Simulation summary

The V_Ga× defect in Ti2Rh2Ni2GaAl (space group P-4m2) (32-atom simulation cell, with respect to the elemental phases) was studied in GGA-PBEsol, where its E_f equals 2.66 eV.